Zn2AlGaP2O2 (Pc) by PBEsol => longitudinal wave speed c_L in a polycrystal 5.955 km/s, transverse wave speed c_T in a polycrystalline solid 3.103 km/s, Debye temperature derived from elastic moduli 415.1 K
MgCdSi2P4 (I-4), +2.4% biaxial (001) strain at constant perpendicular cell length by HSE06 => average nearest-neighbour interatomic distance 2.363 angstrom, min. P–1NN distance 2.281 angstrom, d_max from P to its first coordination shell 2.628 angstrom
Cs3SeO4F (P-43m) by PBEsol+D4 (remark: doubtful) => m_h* (harmonic average over directions) 2.330 m0
Be3ZnS2Se2 (R3m), (0001)-plane biaxial strain: -4.5% by PBEsol => lowest zone-center optical phonon frequency (negative if imaginary) 56.34 cm-1, average high-frequency dielectric constant 6.239, orientationally averaged refractive index in the long-wavelength limit 2.498, birefringence Δn (n_e − n_o) 0.074
HfSeH2 (R3m) by r²SCAN (remark: doubtful) => m_e* 0.32 m0
tetragonal SrHfO3 (I4/mcm), (110)-plane biaxial strain: +1.5% by optB88-vdW => elastic strain energy 7.038 meV per atom, average in-plane stress (σ_xx + σ_yy)/2 (tensile > 0) 5.334 GPa
SiSSe (Ima2), under 2 GPa by r2SCAN+D3(BJ) => atomic volume 23.6 Å³ per atom
NaRuF6 (R-3) by TASK => total magnetic moment per atom 0.38 μB/atom
Ba3Al3Ge2SbO14 (P321) by PBEsol => E_f -2.57 eV/atom
Mg5SeTe4 (I-4m2), (001)-plane biaxial strain: -2% by HSE06 => calculated minimum direct energy gap 3.042 eV
Ge4C (C2/m) by LDA => atomic volume 17.2 Å³ per atom
HfGeO4 (I41/amd) by r²SCAN => mass per unit volume 7.569 g/cm^3, average nearest-neighbour interatomic distance 1.804 angstrom, unit cell dimension a 6.647 angstrom, lattice constant c 6.258 angstrom, avg. NN distance at the Ge site (4 neighbors) 1.745 angstrom
Ga4NPAs2 (Pm) by HSE06 => atomic volume 19.0 Å³ per atom
HfTi4Se10 (P-3m1) by r2SCAN+rVV10 => density of states N(E) averaged over approximately E_F ± 0.4 eV 0.274 states/eV per atom
CoPt3Si8 (Pm-3m) by HSE06 => lowest zone-center optical phonon frequency (negative if imaginary) 101.2 cm-1
WRu3Cu2 (P4/mmm) by HSE06 => E_f 0.39 eV/atom
Ti2Nb4C3 (P-3m1) by PBEsol => density of states N(E) averaged over approximately E_F ± 0.2 eV 0.869 states/eV per atom
FeTaTeSe2 (Pm) by MS-B86bl (remark: not the ground state) => density of states N(E) averaged over approximately E_F ± 0.4 eV 0.367 states/eV per atom, spin polarization near the Fermi level -39.38 %, max. atomic spin moment m_s 2.725 Bohr magnetons
ScInBiO2 (I4mm), (001)-plane biaxial strain: +2.4% by PBEsol => density of states N(E) averaged over approximately E_F ± 0.2 eV 0.234 states/eV per atom, elastic strain energy 11.40 meV per atom, average in-plane stress (σ_xx + σ_yy)/2 (tensile > 0) 4.067 GPa
FrAlS2 (C2/c) by PBEsol => m_e* 0.28 m0
Mg2YLu2In (P3m1) by r²SCAN => atomic volume 25.7 Å³ per atom
HfMo2VC4 (P4/mmm) by r2SCAN+SOC => E_f -0.33 eV/atom
SnSe (I4/mmm), under 2 GPa by optB88-vdW => lowest zone-center optical phonon frequency (negative if imaginary) 38.24 cm-1
Mg5CdTeS2Se3 (Pmm2) by PBEsol => m_h* (harmonic average over directions) 0.371 m0, modulus of rigidity (Hill average) 40.85 GPa, E_VRH 101.5 GPa, highest Gamma-point phonon wavenumber of the calculated cell 321.4 cm-1, formation energy referenced to the Pmm2 phases of Mg5CdS3Se3 and Mg5CdTe3Se3 21.70 meV per atom, Hill-averaged Poisson ratio 0.243
Mg3Cu6AlGa2 (C2/m) by HSE06 => calculated E_gap 0.00 eV
Ru7Rh (P-6m2) by PBEsol => ρ(300 K) 7.8 μΩ·cm
BaSnO3 (Cmcm) by PBEsol => lowest zone-center optical phonon frequency (negative if imaginary) -89.70 cm-1, average high-frequency dielectric constant 4.519, orientationally averaged refractive index in the long-wavelength limit 2.126 [measured: BaSnO3 (Pm-3m): electronic permittivity 3.3 (single crystal, 298 K, flux-grown); BaSnO3 (cubic perovskite, Pm-3m): refractive index 2.09 (single crystal, at 600 nm)]
ZrSn2S2Se4 (P3m1) by rVV10 => modulus of rigidity (Hill average) 19.57 GPa, E_VRH 49.65 GPa, single-crystal elastic constant C11 103.7 GPa, single-crystal elastic constant C12 28.78 GPa, single-crystal elastic constant C13 16.23 GPa
Nb4Rh4BiSb3 (P-43m) by HSE06 => total magnetic moment per atom 0.33 μB/atom
RbSnAs (P3m1) by PBEsol => E_f -0.37 eV/atom
Bi2SeTe2 (C2/m) by vdW-DF3-opt1 => atomic volume 32.1 Å³ per atom
ZnHOF (R3m), initial space group Cm by r²SCAN => mass per unit volume 4.166 g/cm^3, average nearest-neighbour interatomic distance 1.415 angstrom, unit cell dimension a 3.147 angstrom, lattice constant c 14.13 angstrom, shortest Zn nearest-neighbor distance 2.010 angstrom